DFT results

initially bare TiN(100), then modified (added F: 16.8 per nm²), recoil ejection of TiF from the surface, kick along the outward normal to the group TiF as a whole, which has 5 Ti-N bonds to the surface and whose Ti lies 1.80 Å below the highest atom, 0.71 nm² cell at 0 K | RPBE on r²SCAN geometries (remark: not checked against measurements) | unrelaxed binding energy of TiF (cost of removal as a neutral unit, all atoms fixed): 7.69 eV
SiH3SiH2SiH2–H bond-breaking step Si3H8* → SiH3SiH2SiH2* + H* on Si-terminated CoSi2(111) with 3.4 acac nm⁻² preadsorbed, 1.49 nm² cell, acac: acetylacetonate | rev-vdW-DF2 (remark: this method missed its lab check on clean surfaces' barriers; the layer has a lower arrangement that the search missed) | activation energy from the adsorbed reactant: 1.38 eV | transition-state energy referenced to the vapor-phase reactant: 1.03 eV
amorphous In-Ga oxide (In:Ga = 1:1), O atom (bonded to 1 In and 2 Ga; 3.15 Å from the defect) at an O vacancy holding one H (charge -1; as H on metal; the missing O was bonded to 1 In and 2 Ga; nearest metals Ga at 1.6 Å, Ga at 1.6 Å, In at 2.3 Å, In at 3.4 Å and Ga at 3.6 Å) | HSE06 on r²SCAN geometries (remark: such values missed their lab check; a learned potential made the glass; metals trap two of the electrons, and in HSE06 such forms are almost never as stable as charge +1) | ¹⁷O quadrupolar coupling constant C_Q: 5.21 MHz
α-quartz SiO2(0001), F coverage 9.7 nm⁻², following replacement of 4.2 O nm⁻² with 2 F per replaced O, 1.44 nm² supercell | r²SCAN+rVV10 | E_VBM − E_vac for the upper half of the slab: -9.64 eV | conduction band minimum of the slab's upper half relative to vacuum: -2.06 eV
H-capped Si0.5Ge0.5(100)-(2×1) surface (one H per dimer atom) in which 1.6 H per nm² have been exchanged for Cl, recoil ejection of SiCl from the surface, SiCl launched as a whole with 8.05 eV along the outward normal, its Si having 3 bonds to surface Ge and lying 1.94 Å below the outermost atom, 1.22 nm² surface cell, T = 0 K, single trajectory | r²SCAN molecular dynamics | sum of the sphere-projected local magnetic moments on the SiCl at 10.32 fs: 0.00 Bohr magnetons | sum of the sphere-projected local magnetic moments on the SiCl at 23.74 fs: 0.00 Bohr magnetons | sum of the sphere-projected local magnetic moments on the SiCl at 36.57 fs: 0.00 Bohr magnetons | sum of the sphere-projected local magnetic moments on the SiCl at 54.17 fs: 0.10 Bohr magnetons | sum of the sphere-projected local magnetic moments on the SiCl at 73.97 fs: 0.00 Bohr magnetons | sum of the sphere-projected local magnetic moments on the SiCl at 98.17 fs: 0.00 Bohr magnetons
amorphous Ga-Zn oxide (Ga:Zn = 2:1), O atom (bonded to 2 Ga and 1 Zn; 2.65 Å from the defect) at an O vacancy holding two H (charge 0; as two H on metals; the missing O was bonded to 3 Ga; nearest metals Ga at 1.8 Å, Ga at 2.1 Å, Ga at 2.2 Å, Zn at 3.4 Å and Ga at 3.5 Å) | r²SCAN (remark: not checked against measurements; a learned potential made the glass; with the core hole its sign may differ) | initial-state O 1s core-level binding energy shift relative to the O average in the defect-free film: 0.09 eV | initial-state contribution to the O 1s binding energy shift, referenced to the same atom with no defect present: -0.03 eV
Ru (isolated adatom) on HfO2 (monoclinic, bare (-111) face) | r²SCAN+rVV10 (remark: this method missed its lab check on barriers; the search for paths was incomplete; a lower route may have been missed; the adatom is metastable, as it's lower once it enters or rearranges the surface; it may sink or react before it hops) | adatom migration barrier for hopping in the most favourable direction: 1.173 eV | Ea for hopping along the second-fastest diffusion direction: 1.271 eV
SnS-type SnSiSeTe monolayer with Si and Te on top and Sn and Se on the bottom, single-domain polarization reversal in a frozen cell, reaction coordinate s = path length in all-atom coordinates | r²SCAN+rVV10 (remark: not checked against measurements; the gap closes away from the polar form, so it's sensitive to the k-mesh) | ΔE at s = 0.07 Å relative to the starting configuration: 4.8 meV per 4-atom cell | ΔE at s = 0.18 Å relative to the starting configuration: 33.2 meV per 4-atom cell | ΔE at s = 0.25 Å relative to the starting configuration: 62.9 meV per 4-atom cell | ΔE at s = 0.35 Å relative to the starting configuration: 99.0 meV per 4-atom cell | ΔE at s = 0.43 Å relative to the starting configuration: 119.2 meV per 4-atom cell | ΔE at s = 0.53 Å relative to the starting configuration: 128.5 meV per 4-atom cell
a Si vacancy near the interface of SiO2 on Si(111), 0.7 Å into the Si from interface 2, at a site bonded to 1 O + 3 Si | HSE (remark: one site in one model; this method missed its lab check) | Fermi contact coupling of 29Si at the atom carrying the most spin, charge state -1: -365.3 MHz
Si, sulfur at a substitutional site next to selenium at a substitutional site (SSi–SeSi), charge +1, spin 1/2, about C3v symmetry, nucleus: Se with 3 Si at 2.41 Å, part of the defect, 4.19 Å from the atom with the most spin | r²SCAN on HSE06 geometries (remark: probably depends on the cell's size; sensitive to the k-mesh; the isotropic part lacks core polarization; in a test radical the isotropic part was over 25% off the all-electron value) | isotropic ⁷⁷Se hyperfine coupling constant: 498 MHz | uniaxial hyperfine parameter (A∥ − A_iso)/2 of selenium-77: 6.70 MHz
zircon (ZrSiO4), oxygen–silicon divacancy (VO–VSi), charge -3, spin 1/2, about Cs symmetry, nucleus: O with 1 Si at 1.63 Å and 2 Zr at 2.16 to 2.23 Å, 2.23 Å from the atom with the most spin | DD-PBE0 on HSE06 geometries | ¹⁷O Fermi contact term: -5.37 MHz | ¹⁷O anisotropic HFCC A_aniso (A∥ = A_iso + 2A_aniso): -0.34 MHz | ¹⁷O nuclear quadrupole coupling e²Qq/h: -2.94 MHz | Voronoi spin population of the atom: 0.007 electrons
*N2O → *NO + *N on CO*-precovered Rh(111), 9.9 CO* nm⁻², supercell area of 1.01 nm² | harmonic transition-state theory on RPBE//rev-vdW-DF2 (remark: the barrier may be too high, as the path starts above the reactants' lowest state; the barrier may be too low, as DFT didn't follow the whole path; an earlier saddle may be higher; the reactant is unbound in this method, so this means little) | log10 kf(200 °C) in s⁻¹: 3.7 | log10 kf(300 °C) in s⁻¹: 5.2 | log10 kf(400 °C) in s⁻¹: 6.2